Simulation summary

With r2SCAN+rVV10, we obtain for SiH₂I₂ on unpassivated CoSi₂(111), Si-Co-Si trilayer-terminated (coverage 0.91 per nm², intact) (remark: at best metastable, as a reacted form is lower in r2SCAN+rVV10) a Q_Bader(adsorbate), net of 0.14 e and an adsorbate-induced work function change of -0.89 eV.
With PBEsol at r2SCAN's lattice, we obtain for the Hᵢ–In_Ga pair in beta-Ga₂O₃ (space group C2/m) (charge +1, at a 6-fold site of Ga, C1 symmetry, local vibrational mode: the 3rd highest of 3, a bend or wag of H across its bond to O) (remark: may lie within the host's longitudinal optical band) a harmonic frequency calculated in the 80-atom host supercell with one k-point of 917 cm⁻¹.
With ωB97X-D3(BJ), we obtain for gaseous CaF2⁺ (doublet, cation of: calcium difluoride) a r(Ca-F) (center to ligand) of 2.068 angstrom and a F-Ca-F bond angle of 57 deg.
With r2SCAN+rVV10, we obtain for monoclinic (P21/c) HfO2 with Sc on 6.25% of the cation sites and Ta on 6.25% of the cation sites (stress-free, one quasi-random Hf28Sc2Ta2O64 cell) a mean atomic charge of Sc from Bader analysis of 2.12 e, a mean atomic charge of Hf from Bader analysis of 2.72 e, a mean atomic charge of Ta from Bader analysis of 3.04 e and a mean atomic charge of O from Bader analysis of -1.35 e.